compound & space group & theory & volume [Å³ per atom] \\
\hline
Mg$_4$La$_2$PtPd & No. 38 & PBEsol & 22.9 \\